Calculated properties

Task: estimate the RPBE//rev-vdW-DF2 result for CHOH* → HCO* + H* on the Si-terminated CoSi2(111) surface (remark: not checked against measurements).
Answer: reaction energy (each species adsorbed separately) -0.43 eV

Task: estimate the DD-PBE0 result for substitutional F on the O site in amorphous Ga-Zn-O (Ga:Zn = 1:1) (relative to half a molecule each of F2 and O2, electron chemical potential at the CBM, O site with original nearest neighbours Ga at 1.92, 1.96 Å and Zn at 2.00, 2.21 Å) (remark: a learned potential made the glass; not checked against measurements; one site in one model; the ion has left its site, so it's more like an interstitial near a neutral vacancy).
Answer: formation energy (charge -1) 0.24 eV